## reaction Rh(MeCp)(chd)* + H* → Rh(chd)* + MeCpH* on Rh(211), MeCpH: 1-methylcyclopentadiene, chd: 1,3-cyclohexadiene
rev-vdW-DF2 results
remark: this method missed its lab check; an adsorbate's ring lies on the surface, and has nearly left its metal; the saddle is only one stage's, and another may be higher; a lower path, on which other bonds change too, may exist; DFT didn't follow the whole path
activation barrier from the separately adsorbed reactants: 1.06 eV